Simulation summary

| Crystal | Space group | Theory | Result |
|---|---|---|---|
| LiPdMoF6 | P42nm | r²SCAN+U | density ρ 4.70 g/cm³; decomposition energy (negative if stable) 78 meV atom⁻¹ |
| K3TaS4 | I-43m | HSEsol | calculated smallest direct band-gap energy E_g,dir 3.43 eV; density ρ 3.11 g/cm³; decomposition energy (negative if stable) 35 meV atom⁻¹ |
| Zr2I3Br | P21/m | r²SCAN+rVV10 | density ρ 5.82 g/cm³; decomposition energy (negative if stable) 21 meV atom⁻¹; cohesive energy 4.11 eV per atom |
| KNaPdH2 | P4/nmm | HSE06 | calculated smallest direct band-gap energy E_g,dir 1.59 eV; density ρ 3.16 g/cm³; decomposition energy (negative if stable) 28 meV atom⁻¹ |